DFT results

Within PET-MAD-S 1.6 (machine-learned potential), a neutral niobium vacancy defect (VNb) in NbW3 (P42/mmc) (Nb-rich environment, 32 atoms per supercell) is found to have a formation enthalpy of 3.4 eV. Within r2SCAN+D3(BJ), a neutral iodine vacancy defect (VI) in ordered ZrI0.5Br2.5 (Amm2) (pure-element reservoirs, 32-atom supercell) is found to have a formation enthalpy of 3.7 eV. Within r²SCAN, a neutral gallium vacancy defect (VGa) (site 5 of 6) in AsGa6In2Sb7 (Cm) (pure-element reservoirs, 48-atom supercell) is found to have a formation enthalpy of 2.8 eV. Within BEEF-vdW, a neutral silver vacancy defect (VAg) (next to 12 Ag) in Ag7Al (C2/m) (Ag-rich environment, 32 atoms per supercell) (remark: doubtful: it includes the strain energy of another functional's geometry) is found to have a formation enthalpy of 0.5 eV. Within HSE06, the neutral copper interstitial (Cu(i)) in AlCrF6 (R-3) (pure-element reservoirs, 32-atom supercell) (remark: doubtful: it includes the strain energy of another functional's geometry) is found to have a formation enthalpy of 3.7 eV. Within r²SCAN, a neutral copper vacancy defect (VCu) (site 2 of 2) in Al2CuYb (C2/m) (pure-element reservoirs, 36-atom supercell) (remark: doubtful: it includes the strain energy of another functional's geometry) is found to have a formation enthalpy of 1.0 eV. Within r2SCAN+SOC, a neutral carbon vacancy defect (VC) in C2CuSbSc4 (P-6m2) (pure-element reservoirs, 32-atom supercell) is found to have a formation enthalpy of 2.0 eV. Within optB88-vdW, a neutral tin vacancy defect (VSn) (site 1 of 5) in C3Ge2Sn5 (P3m1) (pure-element reservoirs, 30-atom supercell) (remark: doubtful: it includes the strain energy of another functional's geometry) is found to have a formation enthalpy of 3.4 eV. Within optB88-vdW, the neutral sulfur self-interstitial (S(i)) in S5Te2Zn7 (Cm) (pure-element reservoirs, 28-atom supercell) (remark: doubtful: it includes the strain energy of another functional's geometry) is found to have a formation enthalpy of 1.7 eV. Within PET-OMat-S (machine-learned potential), the neutral lithium interstitial (Li(i)) in O12UY6 (R-3) (pure-element reservoirs, 38-atom supercell) is found to have a formation enthalpy of -1.2 eV. Within rVV10, a neutral sulfur-on-tellurium antisite (STe) (site 2 of 3) in ordered SnS1.25Te0.75 (Pm) (pure-element reservoirs, 24-atom supercell) is found to have a formation enthalpy of -0.7 eV. Within PET-OMat-S (machine-learned potential), a neutral sulfur vacancy defect (VS) (next to 1 S) in a sheet of AsS2 (S-rich environment, 30 atoms per supercell) (remark: doubtful: it relaxed to a cell whose proportions differ from the given one's by over 8%) is found to have a formation enthalpy of 0.7 eV. Within r2SCAN+SOC, a neutral V interstitial in Ta3NbV2C3 (Cm) (27-atom cell, from the pure elements) (remark: doubtful: it includes the strain energy of another functional's geometry) is found to have a formation enthalpy of 4.2 eV. A neutral oxygen vacancy defect (VO) (2-fold site) in As2HfMnO8 (I-4m2) (pure-element reservoirs, 36-atom supercell) was studied in r2SCAN+rVV10 (remark: not the ground state), where its formation enthalpy equals 2.7 eV. A neutral indium vacancy defect (VIn) (site 2 of 2) in Al2GaIn3Sb6 (P2) (pure-element reservoirs, 24-atom supercell) was studied in LDA (remark: doubtful: it includes the strain energy of another functional's geometry), where its formation enthalpy equals 2.6 eV. A neutral nitrogen vacancy defect (VN) in dicobalt nitride (Co2N) (Pbcn) (N-rich environment, 24 atoms per supercell) was studied in PBEsol, where its formation enthalpy equals 0.9 eV. Within r²SCAN, a neutral nitrogen-on-arsenic antisite (NAs) (next to 3 Al and 1 In) in Al2AsInN2 (Cm) (pure-element reservoirs, 36-atom supercell) is found to have a formation enthalpy of -2.1 eV. Within r2SCAN+D3(BJ)-ATM, a neutral copper-on-germanium antisite (CuGe) in Cu2Ge (P4/nmm) (Cu-rich environment, 24 atoms per supercell) is found to have a formation enthalpy of 0.9 eV. Within r2SCAN+SOC, a neutral bismuth-on-copper antisite (BiCu) (4-fold site) in BiCu7O12 (Im-3) (pure-element reservoirs, 40-atom supercell) (remark: doubtful: it includes the strain energy of another functional's geometry) is found to have a formation enthalpy of -0.1 eV. A neutral H interstitial in CaAu6Zn6 (P6/mmm) (39-atom cell, from the pure elements) was studied in r2SCAN+SOC (remark: doubtful: it includes the strain energy of another functional's geometry), where its formation enthalpy equals 0.6 eV. The neutral boron interstitial (B(i)) in In3Ir2Mg3Rh (P-62m) (pure-element reservoirs, 27-atom supercell) was studied in PET-OMat-S (machine-learned potential), where its formation enthalpy equals -0.7 eV. A neutral manganese vacancy defect (VMn) (8-fold site) in Mn3Ti2W (P4/mmm) (pure-element reservoirs, 24-atom supercell) was studied in PBEsol, where its formation enthalpy equals 2.2 eV. Within PBEsol, a neutral Se vacancy (site 2 of 2) in PbCd2Se3 (C2/c) (36-atom cell, from the pure elements) (remark: doubtful) is found to have a formation enthalpy of 2.0 eV. A neutral sulfur vacancy defect (VS) (next to 3 La) in BaLa2S4 (Cmcm) (pure-element reservoirs, 28-atom supercell) was studied in r²SCAN, where its formation enthalpy equals 4.7 eV.